Simulation summary

| crystal | symmetry | functional | reflectivity at 450 nm [%] | reflectivity at 550 nm [%] | reflectivity at 633 nm [%] | reflectivity at 650 nm [%] |
|---|---|---|---|---|---|---|
| tetragonal intermetallic Ba$_2$Pd$_4$In$_3$Ga | P$\bar{4}$m2 | r2SCAN meta-GGA | 43 | 67 | 69 | 68 |
| orthorhombic lanthanum cobalt silicide LaCo$_2$Si | Cmcm | r2SCAN meta-GGA | 47 | 55 | 56 | 57 |
| hexagonal intermetallic YFe | P6$_3$/mmc | r2SCAN+rVV10 | 48 | 47 | 50 | 51 |
| tetragonal intermetallic Y$_4$Rh$_3$Ga$_{16}$ | P4/mmm | r2SCAN meta-GGA | 58 | 58 | 60 | 61 |
| orthorhombic intermetallic Ca$_2$Au$_9$Ga$_3$ | C222 | r2SCAN meta-GGA | 61 | 69 | 72 | 72 |
| hexagonal intermetallic YZr$_2$Al$_6$ | P6/mmm | r2SCAN meta-GGA | 47 | 48 | 50 | 50 |
| orthorhombic intermetallic YMoRu | Imma | r2SCAN meta-GGA | 64 | 66 | 66 | 66 |
| tetragonal intermetallic Y$_5$Zn$_4$In | P4/mmm | r2SCAN meta-GGA | 52 | 52 | 52 | 53 |
| cubic intermetallic TiRhIrCu | F$\bar{4}$3m | r2SCAN meta-GGA | 64 | 51 | 57 | 54 |
| hexagonal intermetallic YIrSn | P$\bar{6}$2m | r2SCAN meta-GGA | 49 | 44 | 41 | 42 |
| monoclinic intermetallic Ta$_4$Nb$_3$Mo$_4$ | C2/m | r2SCAN meta-GGA | 56 | 59 | 60 | 60 |
| hexagonal niobium zinc carbide Nb$_3$ZnC$_2$ | P6$_3$/mmc | r2SCAN meta-GGA | 52 | 56 | 58 | 58 |
| orthorhombic magnesium platinum germanide MgPtGe$_2$ | Cmcm | r2SCAN meta-GGA | 58 | 53 | 55 | 56 |
| tetragonal barium zinc bismuth fluoride BaZnBiF | P4/nmm | r2SCAN+rVV10 | 47 | 43 | 38 | 37 |
| NdAu2Ge2 | I4/mmm | r2SCAN meta-GGA | 51 | 50 | 51 | 52 |
| cubic vanadium cobalt silicide V$_6$CoSi | Pm$\bar{3}$ | r2SCAN meta-GGA | 61 | 65 | 67 | 68 |